Simulation summary

Compound & Space group & Case & Method & Remark & Result & experiment \\
\hline
NiAuIn2 & P-3m1 & - & PET-OMat-S (machine-learned potential) & - & shear modulus (Hill average) 24.83 GPa; Young's modulus (Hill average) 67.23 GPa; elastic constant C11 97.91 GPa; elastic constant C12 65.26 GPa; elastic constant C13 53.89 GPa; elastic constant C33 155.2 GPa & - \\
ω-tungsten diboride & - & gallium-on-boron substitution (Ga_B) (site 1 of 3), with 3.12% gallium & DFT-r2SCAN & - & lattice constant a 3.037 Å; lattice constant c 14.09 Å; mean distance from the doped site to its 3 nearest neighbours 1.913 Å; change in volume per atom 2.622 % & - \\
ordered Ta0.125Nb0.875 & I4/mmm & neutral interstitial nitrogen atom (N_i), in the tantalum-rich limit, using a cell of 32 atoms & PET-MAD-S 1.6 (machine-learned potential) & - & formation energy -2.69 eV & - \\
NaCl-type silver monofluoride & - & - & DFT-PBEsol & - & calculated band gap 0.00 eV & band gap = 2.8 eV \\
Ca2Cu2Si & C2/c & - & DFT-r2SCAN & - & volume 19.5 Å³ per atom & - \\
CaF2-type nickel disilicide & - & indium-on-nickel substitution (In_Ni), 1-in-16 replacement & r2SCAN+rVV10 & doubtful & density of states within about 0.4 eV of the Fermi level 0.319 states/eV per atom & - \\
A15 V3Pd & Pm-3n & iron-on-palladium substitution (Fe_Pd), with 25% iron & MS-PBEl & - & density of states within about 0.4 eV of the Fermi level 1.062 states/eV per atom & - \\
ZrCoCu4 & F-43m & neutral missing cobalt atom (v_Co), pure-element reservoirs, 24-atom supercell & DFT-r2SCAN & - & formation energy 1.39 eV & - \\
In6AlSb7 & Imm2 & neutral missing indium atom (v_In) (site 3 of 3), cell size N_atoms = 28 & DFT-r2SCAN & - & mean outward shift of the defect site's first shell of neighbours -0.472 Å; largest shift of a host atom 0.844 Å & - \\
6R-tantalum(IV) sulfide & - & iodine-on-sulfur substitution (I_S) (site 1 of 4), with 2.78% iodine & r2SCAN+rVV10 & - & lattice constant a 3.356 Å; lattice constant c 36.44 Å; mean distance from the doped site to its 3 nearest neighbours 2.898 Å; change in volume per atom 1.998 % & - \\
Sr2RuCuO6 & R3 & - & WC & doubtful: it includes the strain energy of another functional's geometry & formation energy -1.74 eV per atom & - \\
ordered FeS0.5Se0.5 & P4mm & neutral missing iron atom (v_Fe), pure-element reservoirs, 32-atom supercell & r2SCAN+rVV10 & doubtful: it includes the strain energy of another functional's geometry & formation energy 0.46 eV & - \\